First-principles data

When the reaction N2H4* → NH2NH* + H* on Rh(100) is calculated with harmonic transition-state theory on rev-vdW-DF2 (remark: this method missed its lab check on barriers), the log10 of the forward rate constant in s⁻¹ (200 °C) is 6.8, the log10 of the forward rate constant in s⁻¹ (300 °C) is 7.9, the log10 of the forward rate constant in s⁻¹ (400 °C) is 8.7, the log10 of the backward rate constant in s⁻¹ (300 °C, per site at unit coverages) is 3.5 and the log10 of the reaction probability per collision from the gas (300 °C) is 0.0. When the step 1,3-cyclohexadiene* → cyclo[CH₂CHCHCHCHCH]* + H* on Mo(110) bearing a precoverage of 2.9 (CH₃)₃CN per nm² (1.75 nm² cell, chd: 1,3-cyclohexadiene) is calculated with harmonic transition-state theory on RPBE//rev-vdW-DF2 (remark: may be too fast, as any rise to the separated fragments isn't counted; the reactant is unbound in this method, so this means little), the log10 of the forward rate constant in s⁻¹ (200 °C) is 10.1, the log10 of the forward rate constant in s⁻¹ (300 °C) is 10.6 and the log10 of the forward rate constant in s⁻¹ (400 °C) is 10.9. We ran harmonic transition-state theory on rev-vdW-DF2 on the reaction Ir(C2H4)2(Cp)* → Ir(C2H4)2* + (Cp)* on Ir(111) precovered with 3.7 NH per nm² (surface cell area 1.61 nm²) (remark: this method missed its lab check on clean surfaces' barriers; the layer has a lower arrangement that the search missed; the search may have missed a lower arrangement of the layer; a lower path, on which other bonds change too, may exist; the saddle is mainly another motion than the bond's breaking; may be too fast, as any rise to the separated fragments isn't counted) and found that its log10 of the forward rate constant in s⁻¹ (200 °C) is -4.1, its log10 of the forward rate constant in s⁻¹ (300 °C) is -1.2, its log10 of the forward rate constant in s⁻¹ (400 °C) is 0.9 and its log10 of the reaction probability per collision from the gas (300 °C, if the layer doesn't block it) is -11.1.